At the PBE0-D3(BJ)/SMD//B3LYP-D4 level, the aqueous cleavage of the Ti-O bond of TiF3-OTi(OH)3 (a cluster model of TiO2) by HF (3 further explicit waters, etchant at 1 mol/L, a path on which the metal first binds the new group) (remark: this method missed its lab check; the change with temperature is unreliable; the metal has fewer neighbors than in many solids, so may react far more easily than its film; the metal may hold too few waters; ωB97M-V's barriers on metals are below measured ones; forms with a further bridge, which can be much lower, were left out) shows a decadic logarithm of the Eyring–Polanyi rate per bond in s⁻¹ at 80 °C with etchant at 1 mol dm⁻³ of 5.3.
According to r2SCAN meta-GGA, an ordered alloy with Si substituting for 1 of 8 P atoms in InP (indium(III) phosphide) (F-43m, #216) (neutral In8P7Si supercell, space group F-43m, (111)[11-2] shear, all other stress components relaxed) has a change in volume when sheared to 1.4% strain of 0.0 %, a change in volume when sheared to 3.5% strain of 0.0 %, a change in volume when sheared to 7% strain of -0.2 %, a change in volume when sheared to 10.5% strain of -0.4 %, a change in volume when sheared to 14% strain of -0.7 % and a change in volume when sheared to 17.5% strain of -1.0 %.
According to RPBE on r2SCAN geometries, Rh on W's site in W2C (P-31m) (remark: not checked against measurements) has a Rh impurity formation energy, referenced to bulk Rh and bulk W of 0.60 eV.
According to DFT (PBEsol), the band of the rock of CH3 bonded to C (mixed with the C-C stretch of CH3 bonded to C; the 2nd highest in wavenumber of 3 such; 5 modes per cell) at the reacting site after the step O-H* + Mo(NtBu)2(NMe2)2 → O-Mo(NtBu)2(NMe2)* + HNMe2 on (101) surface of α-cristobalite SiO2 with 4.9 Q³ silanols/nm² (1.6 nm² supercell) (remark: not checked against measurements; the product may have lower forms) has an infrared intensity per cell for polarization perpendicular to the surface of 14 km/mol.
According to transition-state theory on RPBE with r2SCAN+rVV10's prefactor, Sn/Ir(100), single adatom at a close-packed step (remark: the same calculation in r2SCAN+rVV10 missed its lab check on barriers) has a per-path rate constant for interlayer hopping down the step at 25 °C of 0.0016 s⁻¹, a per-path rate constant for interlayer hopping down the step at 100 °C of 1.8 s⁻¹, a per-path rate constant for interlayer hopping down the step at 250 °C of 5500 s⁻¹ and a per-path rate constant for interlayer hopping down the step at 400 °C of 470000 s⁻¹.
At the LAK on r2SCAN geometries level, a Zn atom (bonded to 5 O; 2.50 Å from the defect) at interstitial H (charge +1; as a hydroxyl; nearest metals Zn at 2.2 Å, Zn at 2.3 Å, Zn at 2.5 Å, Zn at 2.7 Å and Zn at 2.7 Å) in amorphous In-Zn oxide (In:Zn = 1:3) (remark: such values missed their lab check; a learned potential made the glass) shows an electric quadrupole interaction constant C_Q(⁶⁷Zn) of 21.8 MHz.
According to HSE06 hybrid DFT, a technetium-on-hafnium substitution in monoclinic HfO2 (charge 0, spin 3/2, about C1 symmetry, nucleus: O with 1 Tc at 1.97 Å and 2 Hf at 2.08 to 2.09 Å, 1.97 Å from the atom with the most spin) has a smallest-magnitude principal value of the ¹⁷O hyperfine tensor of -1.53 MHz, an intermediate-magnitude principal value of the ¹⁷O hyperfine tensor of 4.80 MHz, an oxygen-17 hyperfine interaction tensor eigenvalue farthest from zero of -6.61 MHz and a core-polarisation term of the isotropic ¹⁷O HFCC of 2.13 MHz.
According to r2SCAN+rVV10, an otherwise bare NiO(100) slab with adsorbed acetic acid (molecular adsorption, coverage 0.73 nm⁻²) (remark: no Hubbard U; at best metastable, as a reacted form is lower in r2SCAN+rVV10) has a shortest bond from adsorbate O to surface Ni of 2.02 Å, a H-bond distance (shortest), adsorbate O-H donor, H···O acceptor of 1.38 Å, a largest O-H bond length change, adsorbed minus free molecule of 0.114 Å, a largest C-O bond length change, adsorbed minus free molecule of -0.055 Å and a largest adsorption-induced change in C-C bond length of -0.001 Å.
According to r2SCAN+rVV10//rev-vdW-DF2, atomic O adsorbed on Si-terminated tetragonal WSi2(112) precovered with 16.9 Si per nm² (1.24 nm² cell) (remark: the same calculation in rev-vdW-DF2 missed its lab check on clean surfaces; the surface itself rearranges; the layer rearranges into a lower form than its reference; the layer has a lower arrangement that the search missed) has a ΔE_f [H2O(g)/H2(g) reference] of -1.77 eV.
At the r2SCAN meta-GGA level, an O atom (bonded to 3 In and 1 Ga; 2.69 Å from the defect) at an O vacancy holding one H (charge -1; as H on metal; the missing O was bonded to 2 In and 1 Ga; nearest metals In at 1.9 Å, In at 2.1 Å, Ga at 2.4 Å, Ga at 3.3 Å and Ga at 3.4 Å) in amorphous phase of In-Ga-Zn-O with 3:2:1 cation stoichiometry (remark: not checked against measurements; a learned potential made the glass; it may ionize in a larger cell; metals trap two of the electrons, and in HSE06 such forms are almost never as stable as charge +1; without the cell's charged background, about 0.2 eV higher per unit of positive charge; with the core hole its sign may differ) shows an O 1s binding energy shift in the initial-state approximation, relative to the O mean in the pristine film of -0.32 eV and an initial-state O 1s core-level binding energy shift relative to the same atom in the defect-free structure of -0.08 eV.
According to rev-vdW-DF2//r2SCAN+rVV10, the reaction Cu* + Cl* + 2 PMe3(g) → Cu vacancy + CuCl(PMe3)2(g) at a top Cu atom (originally bonded to 3 Cl) on (110) surface of CuCl (surface unit cell of 1.60 nm²) (remark: not checked against measurements; the whole slab distorted, so it may not be the real surface) has an overall reaction energy, normalized per atom removed of -0.56 eV.
According to collision-limit rate theory on ωB97M-V//ωB97X-D3(BJ), the ligand-exchange pathway from TiH3I + AlH3 to TiH4 + AlH2I in the gas phase (remark: not checked against measurements; no saddle was found, and the real rate may be far lower; the pair may be trapped as a complex) has a decadic logarithm of an upper limit on the reaction rate constant in cm³ per molecule per second at 100 °C in the high-pressure limit of -15.1, a decadic logarithm of an upper limit on the reaction rate constant in cm³ per molecule per second at 200 °C in the high-pressure limit of -13.9, a decadic logarithm of an upper limit on the reaction rate constant in cm³ per molecule per second at 300 °C in the high-pressure limit of -13.1 and a decadic logarithm of an upper limit on the reaction rate constant in cm³ per molecule per second at 400 °C in the high-pressure limit of -12.5.
At the transition-state theory on rev-vdW-DF2 on r2SCAN+rVV10 geometries level, one Ne atom in amorphous MgAl2O4 (remark: not checked against measurements; a learned potential made the glass; uncertain by an order of magnitude or more; a real film may be far more permeable) shows a median log10 gas permeability over 5 cells (mol·m⁻¹·s⁻¹·Pa⁻¹, dilute limit, 25 °C) of -57.2, a median log10 gas permeability over 5 cells (mol·m⁻¹·s⁻¹·Pa⁻¹, dilute limit, 200 °C) of -41.3 and a median log10 gas permeability over 5 cells (mol·m⁻¹·s⁻¹·Pa⁻¹, dilute limit, 400 °C) of -33.2.
According to r2SCAN meta-GGA, a Ga atom (bonded to 5 O; 2.35 Å from the defect) at interstitial H (charge -1; as a hydroxyl; nearest metals Ga at 2.3 Å, In at 2.7 Å, In at 2.8 Å, In at 3.1 Å and Ga at 3.2 Å) in amorphous phase of In-Ga-Zn-O with 2:3:1 cation stoichiometry (remark: not checked against measurements; a learned potential made the glass; it may ionize in a larger cell; metals trap two of the electrons, and in HSE06 such forms are almost never as stable as charge +1; without the cell's charged background, about 0.2 eV higher per unit of positive charge; with the core hole its sign may differ) has a Ga 1s binding energy shift in the initial-state approximation, relative to the Ga mean in the pristine film of 0.58 eV and an initial-state Ga 1s core-level binding energy shift relative to the same atom in the defect-free structure of 0.36 eV.
According to PBEsol ΔSCF on r2SCAN+rVV10 geometries, a surface Ti atom (bonded to 5 N, and to Cl of the adsorbate; 0.1 Å below the adsorbate-free surface's top heavy atom; one of 2 alike) beside intact adsorbed SiMe2Cl2 on bare, unpassivated (100) TiN (coverage = 0.86/nm2) (remark: its lab check passed, but had no case like this; partly dissociated, with a bond stretched by over 18%; its calibration, in a metal, may not carry over; at best metastable, as a reacted form is lower) has a Ti 2p3/2 BE (vs. E_F, one-point calibration to experiment) of 454.81 eV.
According to DD-RSH-CAM, Pd_As in monoclinic As2Se3 (arsenic selenide) (C2/m, #12) (at the 4i position with 3 Se nearest neighbours at 2.47 Å on average) has a nearest-neighbour Pd–Se distance, charge state +1 of 2.47 Å, a Δr(Pd) from the lattice site, q = +1 of 0.50 Å, a nearest-neighbour Pd–Se distance, charge state -1 of 2.49 Å, a Δr(Pd) from the lattice site, q = -1 of 0.64 Å, a nearest-neighbour Pd–Se distance, charge state -2 of 2.47 Å and a Δr(Pd) from the lattice site, q = -2 of 1.02 Å.
According to DFT-LDA, the 8-formula-unit BaTiO3 perovskite supercell with 4 Pb substituted for Ba (one quasirandom cell at its zero-stress lattice parameters, P42mc space group, pseudocubic axes ordered a ≤ b ≤ c) (remark: not checked against measurements) has an a-axis lattice constant of 3.898 Å, a b of 3.898 Å, a lattice parameter c of 4.004 Å, a formula-unit volume of 60.83 Å³ and a mean metal–anion–metal bridging angle between octahedra of 172.1 °.
At the r2SCAN meta-GGA level, an In atom (bonded to 6 O; 3.64 Å from the defect) at interstitial H (charge -1; as H on metal; nearest metals Zn at 1.7 Å, In at 2.0 Å, Zn at 2.5 Å, In at 3.1 Å and In at 3.3 Å) in amorphous In-Zn oxide (In:Zn = 2:1) (remark: not checked against measurements; a learned potential made the glass; usually not the lowest form at this charge; includes a lasting rearrangement of the glass; without the cell's charged background, about 0.2 eV higher per unit of positive charge; with the core hole its sign may differ) shows an In 1s binding energy shift in the initial-state approximation, relative to the In mean in the pristine film of -0.29 eV and an initial-state In 1s core-level binding energy shift relative to the same atom in the defect-free structure of -0.24 eV.
At the r2SCAN meta-GGA level, polar orthorhombic (Pca21) HfO2 with Ba on 6.25% of the cation sites and compensating vacancies on 3.12% of the O sites ((111) film at -2% biaxial strain, one quasi-random Hf30Ba2O62 cell, single domain, axis 1 the long one and 3 along the polarization as counted from fluorite) (remark: not checked against measurements) shows an elastic stiffness constant C44 of 90 GPa, an elastic stiffness constant C55 of 77 GPa and an elastic stiffness constant C66 of 104 GPa.
At the HSE06 hybrid DFT level, N on O's site in amorphous In-Zn oxide (In:Zn = 1:2) (at an O site originally bonded to Zn at 2.00 Å, In at 2.08 Å, Zn at 2.09 Å, In at 2.09 Å) (remark: a learned potential made the glass; not checked against measurements, and a related check on crystals missed; a single hole may be bound too weakly; one site in one model; may include the glass's own relaxation; includes a lasting rearrangement of the glass; a lower form of another sort isn't counted) shows an effective U of the defect of -0.94 eV.
According to rev-vdW-DF2, solid Cr(C7H5F3)(CO)3 (C7H5F3 has SMILES FC(F)(F)c1ccccc1) (molecular crystal, space group P21/c, 4 formula units per primitive cell) has an average Cr-C bond distance of 2.085 Å, a shortest intermolecular d(O···H) of 2.34 Å, a shortest intermolecular d(O···C) of 3.01 Å, a shortest intermolecular d(F···H) of 2.43 Å and a shortest intermolecular d(Cr···F) of 4.06 Å.
At the HSE06 ΔSCF level, a Ge atom (bonded to 3 Ge at 2.53 to 2.62 Å; 0.0 Å from the defect's centre; 1.1 Å into the Ge from the interface) at a Ge dangling bond (backed by three Ge) (charge -1; 1.1 Å into the Ge from the interface) in a stack of GeO2 layer on the (001) surface of germanium (remark: atoms' shifts narrowly missed their lab check; one small model of the interface) shows a Ge 2p core-level shift (CLS) referenced to the same atom in the defect-free cell of -0.91 eV.
According to HSE06 ΔSCF, an O atom (bonded to 1 Al at 1.82 Å, 1 Ga at 1.89 Å and 1 In at 2.08 Å; bonded to the added Al; 3.3 Å into the amorphous InGaZn4O7 from the interface) at Al on Zn's site with added H (charge +2; 3.6 Å into the amorphous InGaZn4O7 from the interface) in a stack of amorphous HfO2/amorphous InGaZn4O7 heterostructure (remark: atoms' shifts narrowly missed their lab check; one small model of the interface) has an O 1s core-electron binding energy shift (ΔCEBE), zeroed at the interior average of the amorphous InGaZn4O7 film without the defect of 1.31 eV.
According to optB88-vdW//rev-vdW-DF2, the reaction SiHCl3* → SiHCl2* + Cl* on Si-terminated C54-TiSi2(111) precovered with 5.9 I per nm² (1.36 nm² cell) (remark: the same calculation in rev-vdW-DF2 missed its lab check on clean surfaces' barriers; the layer has a lower arrangement that the search missed; the surface itself rearranges; only an estimate, as no saddle converged; it binds differently on the clean surface) has a transition-state destabilization relative to the clean surface, both energies referenced to the gas (positive = less stable) of 1.14 eV.
According to r2SCAN+rVV10, a bilayer of SnSSe (Se-Sn-S from the bottom) on GaSe sliding from AbbA BaC to AbbA CbA stacking (stacking listed bottom to top, anions in uppercase, layers strained to a common in-plane lattice constant) (remark: not checked against measurements) has a lattice const. of 3.744 Å, a GaSe layer biaxial strain of -0.19 %, an ε_biax of the SnSSe (Se-Sn-S from the bottom) layer of 0.21 %, a magnitude of the electrostatic potential drop across a lone SnSSe layer on this lattice of 0.302 V, an electrostatic potential step change (top − bottom, in vacuum) of 24.0 mV and a 2D ferroelectric polarization (half the magnitude of the out-of-plane dipole change per area on switching) of 0.106 pC/m.
At the r2SCAN-D4/SMD//B3LYP-D4 with no outer waters level, the aqueous equilibrium [TiO(C2H5NO2)(H2O)4]²⁺ + C2H5NO2 ⇌ [TiO(C2H5NO2)2(H2O)3]²⁺ + H2O (ligand, in any protonation state: glycinate) (remark: not checked against measurements, and ωB97M-V/SMD's mean absolute error on binding constants is 9.3 log units) shows a base-10 logarithm of the equilibrium constant at 25 °C of 8.3.
According to r2SCAN meta-GGA, a Si vacancy near the interface of HfO2/SiO2 on Si(001) (7.2 Å into the Si from interface 1, the upper (001) face of Si against SiO2, at a site bonded to 4 Si, Fermi level at the VBM of Si, against Si) (remark: one site in one model; not checked against measurements) has a formation energy of the defect with charge q = -2 of 5.04 eV.
According to RPBE//r2SCAN+rVV10, a neutral Bi atom on Ge's site in clean Ge(001)-2×1, strained by −3.0% in its plane (1.20 nm² cell) (remark: r2SCAN+rVV10 missed its lab check) has an E_seg(9→2), negative = favourable of -1.26 eV, an E_seg, 9th → 3rd layer, between dimer rows (negative if favorable) of -0.39 eV, an E_seg(9→4), inter-row site, negative = favourable of -0.34 eV, a segregation energy from the ninth to the fourth atomic layer (under a dimer row), negative if favourable of -0.29 eV and an E(layer 6) − E(layer 9) of -0.14 eV.
According to r2SCAN with HSE06 band edges, Pt_Sn in ordered inverse spinel zinc orthostannate (P4122, #91) (remark: spin-orbit coupling matters here, and is left out; less sure for a partly filled d or f shell; the carriers may be the host's own; a charge may not be stable; the host's gap may be too narrow) has a transition level ε(+1/0) measured from the VBM of 1.08 eV and a donor ionization energy (+1/0) of 2.19 eV.
At the HSE06 hybrid DFT level, O interstitial near the m-HfO2(001)/a-SiO2 interface (0.3 Å into the monoclinic HfO2 from interface 2, bonded to 2 O at charge +2, bonded to 2 Hf + 1 Si at charge -2) (remark: one site in one model) shows a net spin magnetic moment in charge state -1 of 1 Bohr magnetons, a length of the shortest bond formed by the O atom, with Hf, charge state -1 of 2.070 Å, an atomic charge of O in the intrinsic atomic orbital basis, charge state -1 of -0.48 e and a highest Hirshfeld atomic spin density, on O, q = -1 of 0.73 Bohr magnetons.
At the HSE06 hybrid DFT level, Ca on Ge's site in rutile GeO2 (P42/mnm) shows a 300 K emission peak width (FWHM) for capture of a CBM electron by the -1 charge state of 0.74 eV.
At the r2SCAN+rVV10//rev-vdW-DF2 level, the reaction Ti(CH3CH(CH3)O)2* → Ti(CH3CH(CH3)O)(CH3C(CH3)O)* + H* on Si/Ti-terminated Ti5Si3(0001) (remark: the same calculation in rev-vdW-DF2 missed its lab check; run without spin, with rev-vdW-DF2's change with spin added; the program warned about an electronic state) shows a transition-state energy relative to the adsorbed reactant of 0.35 eV.